DFT results

According to r2SCAN meta-GGA, Pd5AlTe in #123 has a density of 9.75 g/cm³, an E_hull (compound itself excluded from the hull) of 13 meV per atom, a cohesive energy (E_coh) of 4.27 eV per atom and a DOS at the Fermi level of 0.46 per eV per atom.
When GeS (Pnma) is measured, the density is 4.24 g/cm³ (orthorhombic, single crystal, calculated from X-ray cell). At the r²SCAN+D4 level, α-germanium monosulfide shows a density of 4.09 g/cm³ and an E_hull (compound itself excluded from the hull) of 16 meV per atom.
At the r2SCAN meta-GGA level, Mg2NbN3 in #14 shows a density of 4.84 g/cm³, an E_hull (compound itself excluded from the hull) of 10 meV per atom and a cohesive energy (E_coh) of 5.27 eV per atom.
According to r2SCAN meta-GGA, Ti2PdCu2 in #71 (spin-unpolarized) has a density of 7.81 g/cm³, a cohesive energy (E_coh) of 4.50 eV per atom and a DOS at the Fermi level of 0.739 per eV per atom.
At the r²SCAN+U level, rhombohedral perovskite LaCuO3 shows a density of 7.21 g/cm³ and an E_hull (compound itself excluded from the hull) of 14 meV per atom.
At the r2SCAN meta-GGA level, BaLaGaO4 in #19 shows a density of 6.34 g/cm³, an E_hull (compound itself excluded from the hull) of -27 meV per atom and a cohesive energy (E_coh) of 5.85 eV per atom.
At the r2SCAN meta-GGA level, Mg2ZnS3 in #43 shows a density of 2.69 g/cm³, an E_hull (compound itself excluded from the hull) of 31 meV per atom and a cohesive energy (E_coh) of 3.71 eV per atom.
At the r2SCAN meta-GGA level, YMgCu4 in F-43m shows a density of 6.62 g/cm³, an E_hull (compound itself excluded from the hull) of -36 meV per atom, a cohesive energy (E_coh) of 3.80 eV per atom and a DOS at the Fermi level of 0.39 per eV per atom.
According to r2SCAN meta-GGA, YBi7Zn16V8O48 in #1 has a density of 6.07 g/cm³, an E_hull (compound itself excluded from the hull) of 16 meV per atom and a cohesive energy (E_coh) of 4.71 eV per atom.
At the r²SCAN+rVV10 level, Hf3Ge2 in #127 shows a density of 12.18 g/cm³, an E_hull (compound itself excluded from the hull) of -14 meV per atom, a cohesive energy (E_coh) of 6.43 eV per atom and a DOS at the Fermi level of 0.61 per eV per atom.
At the r2SCAN meta-GGA level, TiTa6Mo5 in Cmmm shows a density of 13.32 g/cm³, an E_hull (compound itself excluded from the hull) of 19 meV per atom, a cohesive energy (E_coh) of 6.87 eV per atom and a DOS at the Fermi level of 0.91 per eV per atom.
At the r2SCAN meta-GGA level, SrNi2Ga2 in #139 shows a density of 6.31 g/cm³, an E_hull (compound itself excluded from the hull) of 48 meV per atom, a cohesive energy (E_coh) of 3.74 eV per atom and a DOS at the Fermi level of 0.68 per eV per atom.
According to r²SCANh, TiSn7O16 in #5 has a density of 6.81 g/cm³ and an E_hull (compound itself excluded from the hull) of 25 meV per atom.
At the r2SCAN meta-GGA level, Ca2Pd2Bi in #71 shows a density of 7.10 g/cm³, a cohesive energy (E_coh) of 3.72 eV per atom and a DOS at the Fermi level of 0.36 per eV per atom.
At the r2SCAN meta-GGA level, SrLa8Ir4 in I4/m shows a density of 6.97 g/cm³, an E_hull (compound itself excluded from the hull) of 6 meV per atom, a cohesive energy (E_coh) of 5.37 eV per atom and a DOS at the Fermi level of 0.84 per eV per atom.
According to r²SCAN+rVV10, Fe4Ni in #166 has a density of 8.13 g/cm³, an E_hull (compound itself excluded from the hull) of 23 meV per atom, a cohesive energy (E_coh) of 4.96 eV per atom and a DOS at the Fermi level of 0.60 per eV per atom.
At the r2SCAN meta-GGA level, Ti3Co5B2 in #127 shows a density of 7.06 g/cm³, an E_hull (compound itself excluded from the hull) of 15 meV per atom and a DOS at the Fermi level of 0.37 per eV per atom.
Experiment gives Nd3B2N4 (Immm) a density of 7.13 g/cm³ (orthorhombic, calculated from X-ray cell). At the DFT (PBEsol) level, Nd3B2N4 in #71 shows a density of 7.18 g/cm³, an E_hull (compound itself excluded from the hull) of -13 meV per atom and a DOS at the Fermi level of 0.13 per eV per atom.
At the r2SCAN meta-GGA level, BeGa2SiN4 in I-4 shows a density of 4.96 g/cm³, an E_hull (compound itself excluded from the hull) of 28 meV per atom and a cohesive energy (E_coh) of 5.16 eV per atom.
Experiment gives IrSi (Pnma) a density of 13.065 g/cm³ (X-ray). According to r²SCAN+rVV10, MnP-type IrSi in Pnma has a density of 13.05 g/cm³, an E_hull (compound itself excluded from the hull) of -31 meV per atom, a cohesive energy (E_coh) of 6.93 eV per atom and a DOS at the Fermi level of 0.34 per eV per atom.
According to r²SCAN+rVV10, Cd5Te4Se in Imm2 has a density of 5.75 g/cm³, an E_hull (compound itself excluded from the hull) of 6 meV per atom and a cohesive energy (E_coh) of 2.49 eV per atom.
According to DFT (PBEsol), NiZnSb in #216 has a density of 8.14 g/cm³, an E_hull (compound itself excluded from the hull) of -2 meV per atom and a DOS at the Fermi level of 0.37 per eV per atom.
At the r²SCAN+rVV10 level, Ag2ZnSiSe4 in I-4 shows a density of 5.47 g/cm³, an E_hull (compound itself excluded from the hull) of 11 meV per atom and a cohesive energy (E_coh) of 3.40 eV per atom.
At the r²SCAN+rVV10 level, HgGaSbTe in R3m shows a density of 6.88 g/cm³, an E_hull (compound itself excluded from the hull) of 29 meV per atom and a cohesive energy (E_coh) of 2.45 eV per atom.